Simulation summary

LaCo3Ni2 in Cmmm, no. 65 by MACE-MPA-0 (machine-learned potential) (remark: doubtful: the cell and its end members may not have kept one structure) => enthalpy of mixing ΔH_mix from the P6/mmm end members LaNi5 and LaCo5 22.60 meV atom⁻¹